Computed values

polar orthorhombic (Pca21) HfO2 with Ba on 3.12% of the cation sites and compensating vacancies on 1.56% of the O sites ((111) film at 0% biaxial strain, one quasi-random Hf31BaO63 cell) was studied in DFT (r2SCAN) (remark: not checked against measurements), where its calculated band gap (counting any defect levels) equals 4.5 eV.

Sc-doped AlN in the planar-constrained layered hexagonal phase (50% overall cation substitution, dopants only in every other (0001) plane) (no applied stress or strain, modeled with an Al24Sc24N48 cell) was studied in HSE06 on r2SCAN+rVV10 geometries (remark: this method missed its lab check), where its calculated band gap (counting any defect levels) equals 3.0 eV.

Within DFT (r2SCAN), tetragonal (P42/nmc) HfO2 with Al on 3.12% of the cation sites, Gd on 3.12% of the cation sites and compensating vacancies on 1.56% of the O sites (stress-free, one quasi-random Hf30AlGdO63 cell) (remark: not checked against measurements; the tetragonal cell is distorted, and is tetragonal only on average; 4f levels left out) is found to have a calculated band gap (counting any defect levels) of 5.0 eV.

Within hybrid DFT (HSE06), ytterbium-doped wurtzite AlN (33.3% of cation sites) (fully relaxed, single Al32Yb16N48 SQS) (remark: this method missed its lab check; 4f levels left out) is found to have a calculated band gap (counting any defect levels) of 4.2 eV.

TiO2 in the rutile structure with Zr occupying 1 of the Ti sites in 8 formula units (coherently strained (001) film, biaxial ε∥ = 0%, C2/m symmetry) was studied in DD-PBE0 on r2SCAN+rVV10 geometries (remark: not checked against measurements), where its calculated band gap equals 3.2 eV.

antipolar orthorhombic (Pbca) ZrO2 (clamped to the polar phase's (001) plane at -1% biaxial strain, in its own lowest orientation) was studied in HSE06 on r2SCAN+rVV10 geometries (remark: not checked against measurements), where its calculated band gap equals 5.5 eV.

a T-phase ZrSe2 homobilayer with parallel AA stacking (anion positions in capital letters, lowest atomic plane first) was studied in HSE06 on r2SCAN+rVV10 geometries (remark: not checked against measurements), where its calculated band gap equals 1.1 eV.

indium-doped wurtzite Al0.83Sc0.17N (8.33% of cation sites) (fully relaxed, single Al36Sc8In4N48 SQS) was studied in r2SCAN+rVV10 (remark: the same calculation in HSE06 missed its lab check), where its calculated band gap (counting any defect levels) equals 3.7 eV.